AlBN2, two-dimensional structure by HSEsol → CBM depth below vacuum 1.7 eV
rhombohedral YScO3(11-20) surface [R3c], film thickness 11.1 Å by DFT-LDA → CBM depth below vacuum 2.7 eV
tetragonal SiO2(110) surface [I-4], film thickness 18.8 Å by DFT (r2SCAN) → CBM depth below vacuum 4.1 eV; vs measured: SiO2 (amorphous): electron affinity 0.9 eV (300 K, approximate)
HfTe2, two-dimensional structure by DFT (r2SCAN) → CBM depth below vacuum 4.7 eV
half-Heusler HfNiSn [F-43m], (110) surface, 4.3 Å film by PW91 → CBM depth below vacuum 3.6 eV
ThPdSn [F-43m], (110) surface, 14.2 Å film by TPSS → CBM depth below vacuum 3.3 eV
monoclinic Hf4S5Se3 [Cm], two-dimensional structure, number of layers: 2 by vdW-DF-cx (remark: doubtful) → CBM depth below vacuum 5.2 eV
diamond cubic Si [Fd-3m], (111) surface, 15.8 Å film, hydrogen-capped by hybrid DFT (HSE06) → CBM depth below vacuum 3.6 eV
trigonal Al2PSb(11-20) surface [P3m1], film thickness 6.1 Å by DFT (PBE) → CBM depth below vacuum 4.7 eV
monoclinic CaV2O6(110) surface [C2/m], film thickness 13.7 Å by DFT (PBEsol) → CBM depth below vacuum 4.8 eV
rhombohedral AuCu3OS(11-20) surface [R3m], film thickness 9.8 Å by hybrid DFT (HSE06) → CBM depth below vacuum 4.1 eV
monoclinic YScN2(010) surface [C2/m], film thickness 6.6 Å by DFT (PBEsol) → CBM depth below vacuum 2.2 eV